Simulation summary

Crystal & Symmetry & Method & Calculated energy gap [eV] \\
\hline
Rb2SrGeBr6 & P21/c & r2SCAN+rVV10 & 3.64 \\
Fe2GaCl8 & Cm & r2SCAN+U+rVV10 & 0.96 \\
α-zinc metaphosphate & - & HSE & 7.08 \\
NaCaPuCl6 & P-31c & r2SCAN+rVV10 & 1.13 \\
Ba3Y2MoO9 & Immm & HSE & 2.76 \\
NaMgScBr6 & P-31c & HSE & 4.53 \\
Cs6OTe2 & Fm-3m & r2SCAN+rVV10 & 2.19 \\
C12H12EuNaO12 & C2221 & HSE & 2.29 \\
Tl2ScInI6 & R3 & r2SCAN+rVV10 & 1.89 \\
K2Ag2BaCl6 & C2/m & HSE & 4.44 \\
Ti3VIn2C2 & P3m1 & r²SCAN & 0.00 \\
BaLaAgSi3 & Fmmm & r²SCAN & 0.00 \\